r²SCAN+rVV10 gives tetragonal P42/nmc ZrO2 with Pb substituting 9.38% of the cation sites and charge-compensating vacancies on 4.69% of the O sites (cell and ions relaxed to zero stress, single Zr29Pb3O61 SQS cell) (remark: the tetragonal cell is distorted, and is tetragonal only on average) an effective coordination number of Pb of 6.0, a mean bond length of Pb of 2.441 Å, an effective coordination number of Zr of 6.6, a mean bond length of Zr of 2.150 Å, an effective coordination number of O of 3.4 and a mean bond length of O of 2.158 Å.

r²SCAN+rVV10 gives tetragonal P42/nmc HfO2 with Pb substituting 9.38% of the cation sites and charge-compensating vacancies on 4.69% of the O sites (cell and ions relaxed to zero stress, single Hf29Pb3O61 SQS cell) (remark: the tetragonal cell is distorted, and is tetragonal only on average) an effective coordination number of Pb of 6.0, a mean bond length of Pb of 2.438 Å, an effective coordination number of Hf of 6.6, a mean bond length of Hf of 2.133 Å, an effective coordination number of O of 3.4 and a mean bond length of O of 2.141 Å.

r²SCAN+rVV10 predicts that an anatase TiO2 supercell of 8 formula units with 1 Ti replaced by Pb and 1 O vacancy (most stable ordering identified (Cm), optimized at zero stress) (remark: not checked against measurements; the anatase cell is partly reconstructed) has an effective coordination number of Pb of 4.9, a largest displacement of Pb from its ideal site of 1.03 Å and a largest displacement of O from its ideal site of 0.87 Å.

r²SCAN+rVV10 predicts that Pb-substituted Ruddlesden-Popper Sr2TiO4 (2 Pb on Sr sites per 4 f.u.) (space group P-1, lowest-energy configuration sampled, fully relaxed at zero pressure) (remark: not checked against measurements) has an effective coordination number of Pb of 5.7, a largest displacement of Pb from its ideal site of 0.20 Å, a mean bond length of Ti of 1.953 Å, a shortest bond of Ti of 1.867 Å, an effective coordination number of Ti of 5.8 and a largest displacement of Ti from its ideal site of 0.08 Å.

r²SCAN+rVV10 gives an anatase TiO2 supercell of 12 formula units with 1 Ti replaced by Pb and 1 O vacancy (lowest-energy configuration found, zero stress, space group P1) (remark: not checked against measurements; the anatase cell is partly reconstructed) an effective coordination number of Pb of 3.8, a largest displacement of Pb from its ideal site of 0.43 Å and a largest displacement of O from its ideal site of 1.05 Å.

r²SCAN+rVV10 gives an anatase TiO2 supercell of 16 formula units with 1 Ti replaced by Pb and 1 O vacancy (cell relaxed to zero stress, most favorable configuration found, in space group Pm) (remark: not checked against measurements) an effective coordination number of Pb of 4.1, a largest displacement of Pb from its ideal site of 0.98 Å and a largest displacement of O from its ideal site of 0.31 Å.

r²SCAN+rVV10 gives tetragonal (P42/nmc) ZrO2 with Pb on 6.25% of the cation sites and compensating vacancies on 3.12% of the O sites (stress-free, one quasi-random Zr30Pb2O62 cell) an effective coordination number of Pb of 6.0, a mean bond length of Pb of 2.448 Å, an effective coordination number of Zr of 6.7, a mean bond length of Zr of 2.150 Å, an effective coordination number of O of 3.4 and a mean bond length of O of 2.159 Å.

r²SCAN+rVV10 gives rutile-phase TiO2 containing 2 Pb in place of Ti and 2 vacant O sites per 8 formula units (most stable ordering identified (Cm), optimized at zero stress) (remark: not checked against measurements; the rutile cell is probably only metastable; the rutile cell is partly reconstructed) an effective coordination number of Pb of 4.4, a largest displacement of Pb from its ideal site of 1.42 Å and a largest displacement of O from its ideal site of 0.19 Å.